{"formula": "MgHfF6", "sg": "Fm-3m", "xc": "HSE06", "calculated band gap [eV]": 9.73}
{"formula": "wolframite-type ScTaO4", "case": "substitutional Zr impurity at the Sc site (Zr_Sc)", "xc": "the study of a defect in HSE06 (in r²SCAN's lattice)", "HSE06 donor transition level of the dopant below the conduction-band minimum [eV]": 0.50, "E_A − E_VBM of the defect (HSE06) [eV]": 5.74, "deepest defect level from the nearest band edge (HSE06) [eV]": 0.50}
{"formula": "Ni6GaO8", "sg": "Fm-3m", "case": "(111)-oriented surface, slab: large", "xc": "BEEF-vdW, on RPBE's structures", "OH adsorption energy (BEEF-vdW) [eV]": 0.40, "OOH adsorption energy (BEEF-vdW) [eV]": 3.03, "ΔΔE_ads(OH − OOH) calculated with BEEF-vdW [eV]": -2.63}
{"formula": "LuPtP", "sg": "P-6m2", "xc": "r2SCAN", "bulk modulus B [GPa]": 143}
{"formula": "CsHf2Ge2S2", "sg": "I4/mmm", "xc": "r²SCAN+rVV10", "G [GPa]": 46, "Young's modulus [GPa]": 114}
{"formula": "Sr8AgIn14SbSe16S16", "sg": "Pm", "xc": "HSEsol", "calculated energy gap including spin-orbit interaction [eV]": 1.36, "density [g/cc]": 4.78, "formation energy ΔE_cp relative to the most competing phases [meV per atom]": 32}
{"formula": "Lu4Ta12O35Se", "sg": "Cm", "xc": "r2SCAN", "density [g/cc]": 9.09, "formation energy ΔE_cp relative to the most competing phases [meV per atom]": 42, "cohesive energy of the solid [eV per atom]": 7.32}
{"formula": "NiCu4C4", "sg": "P-3m1", "case": "(0001)-oriented surface", "xc": "r2SCAN", "E_vac − E_F [eV]": 4.31}
{"formula": "LaTh2NbO8", "sg": "I-42m", "case": "(110)-oriented surface", "xc": "r2SCAN", "surface energy σ [J/m^2]": 1.22}
{"formula": "TaS2Cl2", "sg": "C2/m", "case": "interstitial H atom (H_i)", "xc": "the study of a defect (r²SCAN+rVV10, against HSE06's band edges)", "E_f(defect) at E_F = (E_V + E_C)/2 for the most favorable chemical potentials [eV]": 1.30}
{"formula": "Cs2NaSiSe", "sg": "P-42m", "case": "(001)-oriented surface", "xc": "r²SCAN+rVV10", "ionization potential (semilocal DFT) [eV]": 1.77, "E_vac − E_CBM (semilocal DFT) [eV]": 0.06}
{"formula": "BiAlO4", "sg": "P-421m", "xc": "r2SCAN", "bulk modulus B [GPa]": 181}